We ran r²SCAN on calcium dichromate (CaCr2O7) in P21 and found that its spontaneous electric polarisation (Ps) is 2.5 μC/cm2, its barrier height for polarisation switching, upper bound is 26.4 meV atom⁻¹, its upper bound on the polar well depth is -1.8 meV atom⁻¹, its upper limit on the intrinsic ferroelectric switching field Esw is 565 MV/cm and its total-energy difference E(nonpolar reference) − E(polar) is -1.8 meV atom⁻¹.